Calculated properties

## a-InGaZnO4 cooled at a rate of 270 × 10¹² K/s, In atom (bonded to 5 O; 4.00 Å from the defect) at interstitial H (charge -1; as H on metal; nearest metals In at 1.8 Å, Zn at 2.0 Å, Zn at 2.5 Å, Ga at 3.2 Å and Zn at 3.2 Å)
HSE06 on r2SCAN geometries results
remark: such values missed their lab check, which had only other elements; a learned potential made the glass; usually not the lowest form at this charge; includes a lasting rearrangement of the glass
¹¹⁵In nuclear quadrupole coupling constant (C_Q): 372 MHz